Computed values

When As1 Au1 K2 (Cmcm) is calculated with rSCAN, the calculated band gap Eg is 1.22 eV.